{"formula": "ZrO2:Ba (Pca2₁, 3.12% cation-site substitution, 1.56% of O sites vacant for charge balance)", "case": "(111)-oriented film at -1% biaxial strain, single Zr31BaO63 special quasirandom structure, lowest unconstrained polarization-switching path found for 32 formula units", "xc": "r²SCAN+rVV10", "remark": "not checked against measurements", "switching barrier [meV per formula unit]": 33.7}
{"formula": "noncentrosymmetric orthorhombic Pca2₁ polymorph of ZrO2", "case": "stress-free, uniform polarization reversal with oxygen crossing the cation planes, through Pbcm", "xc": "HSE06 on r²SCAN+rVV10 geometries", "remark": "not checked against measurements", "switching barrier [meV per formula unit]": 163.8}
{"formula": "Pca2₁ Hf0.25Zr0.75O2 with 6.25% Ce on the cation sites", "case": "no applied stress, one quasirandom Zr23Hf7Ce2O64 supercell, single-domain homogeneous reversal, Pbcm-mediated, O crossing from one side of the cation planes to the other", "xc": "DFT (PBEsol)", "remark": "not checked against measurements", "switching barrier [meV per formula unit]": 141.3, "energy of the reversed state relative to the start, with the dopants left in place [meV per formula unit]": -0.5, "spontaneous polarization (half the charge switched along c) [μC/cm²]": 68.3}
{"formula": "Na-Sc co-doped wurtzite ZnO with 4.17% Na and 4.17% Sc on the cation sites", "case": "stress-free, single Zn44Na2Sc2O48 special quasirandom structure, collective polarization reversal through the hexagonal-BN-like intermediate", "xc": "r²SCAN+rVV10", "remark": "not checked against measurements", "switching barrier [meV per formula unit]": 78.2, "energy of the reversed state relative to the start, with the dopants left in place [meV per formula unit]": 3.3, "spontaneous polarization (half the charge switched along c) [μC/cm²]": 82.8}